DFT results

Cu2NiCo (space group P4/mmm) was studied in EAM (force field) (remark: doubtful: the cell and its end members may not have kept one structure), where its E_mix (ref. Ni3Co and Cu3Co, both Pm-3m) equals 12.06 meV/atom.